At the WC level, Pb2CSn (Ama2) shows a computed band gap of 0.00 eV.
According to HSE06, L12 PdCu3 (Pm-3m) (-3% uniaxial strain along [111]) has a computed band gap of 0.00 eV. Measurements on unstrained PdCu3 (Fm-3m) find a band gap of 0 eV (a metal, no gap).
According to HSE06, Hf2Zr2NbN5 (R-3m) has a computed band gap of 0.00 eV.
According to HSE06, tetragonal Pd₂Ag₂Ba₂Sb₃ (I4̄m2, tetragonal) has a computed band gap of 0.00 eV.